Computed values

[r2SCAN+U] Cr8Cu7InO32 (P-1, no. 2) (remark: the magnetic order is undecided): largest atomic moment = 0.73 μB, magnetisation = 0.08 T, size of the spin polarisation at Fermi level = 86 %, lead of parallel spins over the best other order = -1 meV per magnetic atom
[r2SCAN+U] Rb5GdMo4O16 (P2/m) (remark: the magnetic order is undecided): largest atomic moment = 6.86 μB, magnetisation = 0.17 T, lead of parallel spins over the best other order = 0.0 meV per magnetic atom
[r2SCANh] Pb8Zr7VO24 (Pm-3m) (remark: the magnetic order is undecided): largest atomic moment = 0.80 μB, magnetisation = 0.02 T, lead of parallel spins over the best other order = -1 meV per magnetic atom
[r2SCAN+U] Sr3LaCo2O8 (Amm2): largest atomic moment = 2.84 μB, magnetisation = 0.00 T, lead of parallel spins over the best other order = -2 meV per magnetic atom; vs measured: La0.5Sr1.5CoO4 (alloy, K2NiF4 type, I4/mmm): saturation moment per atom = 0.071 μB (0 K)